{"formula": "La2AlAs3", "sg": "P-6m2", "case": "at 1 GPa", "xc": "PBEsol", "change in cell volume [%]": -1.440}